| compound | symmetry | system | theory | result |
|---|---|---|---|---|
| AlGa₃NAs₃ | Pm, no. 6 | biaxial ε_∥ = -0.5%, (001) plane | r2SCAN | d_max from As to its first coordination shell 2.562 Å; strain along the (001) plane normal 0.286 % |
| Al3PAsSb | C2221 | at 4.5 GPa | r2SCAN | d_max from As to its first coordination shell 2.441 Å; volumetric change -5.385 % |
| AlIn₃As₃Sb | Pmm2, no. 25 | at 1 GPa | HSE06 | d_max from As to its first coordination shell 2.658 Å; volumetric change -1.667 % |
| löllingite-type ruthenium diarsenide | - | - | r2SCAN | d_max from As to its first coordination shell 2.488 Å |
| Sc₄PAs₃ | Cmmm, no. 65 | uniaxial strain ∥ [010]: +3% | r2SCAN | d_max from As to its first coordination shell 2.829 Å; avg. transverse strain ε_T -0.430 % |
| Al₄InSbAs₄ | Imm2, no. 44 | - | r2SCAN | d_max from As to its first coordination shell 2.624 Å |
| Ga₆InAs₅Sb₂ | Imm2, no. 44 | biaxial ε_∥ = -1%, (001) plane | r2SCAN | d_max from As to its first coordination shell 2.612 Å; strain along the (001) plane normal 0.883 % |
| Ga₄In₂NP₄As | P1, no. 1 | biaxial ε_∥ = +1%, (100) plane | HSE06 | d_max from As to its first coordination shell 2.646 Å; strain along the (100) plane normal -0.753 % |
| Be2Sn2P3As | C2 | +2.4% biaxial strain in the (001) plane | r2SCAN | d_max from As to its first coordination shell 2.294 Å; strain along the (001) plane normal -1.454 % |
| GaAl3Sb3As | Pmm2 | - | HSE06 | d_max from As to its first coordination shell 2.539 Å |
| B₂PAs | Pmc2₁, no. 26 | biaxial ε_∥ = +1.2%, (001) plane | HSE06 | d_max from As to its first coordination shell 2.082 Å; strain along the (001) plane normal -0.130 % |
| Al₆As₅Sb | C222, no. 21 | at 1 GPa | r2SCAN | d_max from As to its first coordination shell 2.470 Å; volumetric change -1.339 % |
| Al₂Cs₂As₂S | C2/m, no. 12 | at 6 GPa | HSE06 | d_max from As to its first coordination shell 2.466 Å; volumetric change -14.18 % |
| Au₄Sr₄As₃P | Imm2, no. 44 | - | HSE06 | d_max from As to its first coordination shell 2.507 Å |
| AsNS₂F₆ | C2/m, no. 12 | at 0.5 GPa | r2SCAN+D3(BJ) | d_max from As to its first coordination shell 1.742 Å; volumetric change -2.669 % |
| AlBAsSb | Pmm2, no. 25 | biaxial ε_∥ = +0.5%, (001) plane | r2SCAN | d_max from As to its first coordination shell 2.434 Å; strain along the (001) plane normal -0.333 % |
| MoTaAs₂ | Imm2, no. 44 | biaxial ε_∥ = -2%, (100) plane | r2SCAN | d_max from As to its first coordination shell 2.580 Å; strain along the (100) plane normal 1.766 % |
| Pb₂CuAs₃ | Cc, no. 9 | biaxial ε_∥ = +3%, (010) plane | r2SCAN | d_max from As to its first coordination shell 2.424 Å; strain along the (010) plane normal -2.360 % |
| GaAl₂InAs₂Sb₂ | Pm, no. 6 | biaxial ε_∥ = +1.5%, (010) plane | r2SCAN | d_max from As to its first coordination shell 2.639 Å; strain along the (010) plane normal -0.873 % |
| AsCl₂Br | P1, no. 1 | - | HSE06+D3 | d_max from As to its first coordination shell 2.339 Å |
| Cd₂Ge₂AsP₃ | C2, no. 5 | uniaxial strain ∥ [100]: -1% | HSE06 | d_max from As to its first coordination shell 2.640 Å; avg. transverse strain ε_T 0.299 % |
| AlInAsSb | Pmm2, no. 25 | - | r2SCAN | d_max from As to its first coordination shell 2.659 Å |
| GaIn₅As₂Sb₄ | C2, no. 5 | biaxial ε_∥ = +4.5%, (001) plane | r2SCAN | d_max from As to its first coordination shell 2.743 Å; strain along the (001) plane normal -3.598 % |
| Al3AsSb2 | Imm2 | at 4.5 GPa | r2SCAN | d_max from As to its first coordination shell 2.457 Å; volumetric change -6.182 % |